Calculations on PtPdV6Si4 (space group Pm) (-2% uniaxial strain along [010]) with DFT (r2SCAN) yield an average volume per atom of 13.4 Å3/atom.
With BEEF-vdW, we obtain for In₂Ir (space group Fm-3m, No. 225) a formation energy from the elements of -0.13 eV per atom.
With DFT-PBEsol, we obtain for Cr₂C (dichromium carbide) (space group Fddd, No. 70) (-4.5% biaxial strain in the (001) plane, other dimensions held) a theoretical electronic band gap of 0.00 eV.
With HSE06+BSE, we obtain for Si2N2O (space group Cmc21) (+2.4% shear strain between [100] and [010]) a refractive index at 589 nm including excitonic effects of 1.882. In experiments on unstrained Si2N2O (sinoite, Cmc21), the refractive index is 1.85 (at 589 nm, greatest principal value).
With TASK, we obtain for C₄H₁₀Se (space group P1, No. 1) a theoretical electronic band gap of 5.03 eV.
With DFT (r2SCAN), we obtain for CaYSe2 (space group P4/mmm) a bulk modulus K of 68 GPa.
Calculations on LaMnTiSi2 (space group I-4m2) with MACE-MPA-0 (machine-learned potential) yield a formation energy from the elements of -0.63 eV per atom.
Calculations on orthorhombic perovskite cadmium metatitanate (space group Pnma, No. 62) (-1.6% uniaxial strain along [001]) with EV93 yield a strong-absorption onset (α = 10 μm⁻¹) of 2.759 eV, a R(589 nm) of 23.84 %, a n(589 nm) of 2.908, an extinction coefficient k at 589 nm of 0.000, a n(193 nm) of 1.889 and an extinction coefficient k at 193 nm of 1.362.
Calculations on Co₇Nb (space group Fm-3m, No. 225) with AM05 yield a theoretical electronic band gap of 0.00 eV.
With GW (G0W0 from HSE06), we obtain for C₃H₅N₉ (space group P-1, No. 2) a theoretical electronic band gap of 6.74 eV.
With DFT-PBEsol, we obtain for NaPRb₂ (space group P6₃/mmc, No. 194) a formation energy from the elements of -0.24 eV per atom.
With DFT-PBEsol, we obtain for FeMn₃Ni₃ (space group P1, No. 1) a D(E) averaged from about 0.4 eV below to about 0.4 eV above E_F of 1.265 states/eV per atom and a maximum spin magnetic moment on a single atom of 2.317 μ_B.
With DFT-PBEsol, we obtain for HgSeTe₄Zn₄ (space group P1, No. 1) (+2.4% biaxial strain in the (001) plane) an average volume per atom of 28.6 Å3/atom.
With PBE0, we obtain for As₄CdMgSi₂ (space group Aem2, No. 39) (remark: doubtful: it includes the strain energy of another functional's geometry) a relative energy vs. I-4 ordering of 55.13 meV atom⁻¹.
With rev-vdW-DF2, we obtain for ReSe₃TeV (space group Pm, No. 6) (-2% biaxial strain in the (001) plane) an average volume per atom of 21.2 Å3/atom.
With SCAN+rVV10, we obtain for S₅Se₃Sn₂Zr₂ (space group P3m1, No. 156) (at 2 GPa) an average volume per atom of 22.8 Å3/atom.
With GFN1-xTB (tight binding), we obtain for Pb3ZnTe4 (space group R-3m) (remark: without LO-TO splitting) a highest Γ-point phonon frequency of 165 cm⁻¹.
With SOGGA, we obtain for Cd₂Se₃Te₂Zn₃ (space group R3m, No. 160) (at 1 GPa) a theoretical electronic band gap of 0.00 eV.
With DFT-PBEsol, we obtain for I₅In₄Na (space group R-3m, No. 166) an average volume per atom of 38.3 Å3/atom.
With DFT (LDA), we obtain for AgAlCuMn (space group F-43m, No. 216) (-1% biaxial strain in the (001) plane) an orbital magnetic moment of the most magnetic element of 0.009 μ_B.
With DFT (r2SCAN), we obtain for Ta2MnPd9 (space group I4/mmm) (+1.2% uniaxial strain along [100]) (remark: not the ground state) an average volume per atom of 15.2 Å3/atom.
With SCAN, we obtain for RuIr (space group P-3m1) (-2% biaxial strain in the (0001) plane) an average volume per atom of 13.1 Å3/atom.
Calculations on CY₃ (space group R-3m, No. 166) with SG4 yield a D(E) averaged from about 0.2 eV below to about 0.2 eV above E_F of 1.078 states/eV per atom and a mean Fermi speed of 1.916 10⁵ m/s.
Calculations on Zn3HgSSe3 (space group Pm) with PET-OMAD-S (machine-learned potential) yield an average volume per atom of 23.0 Å3/atom.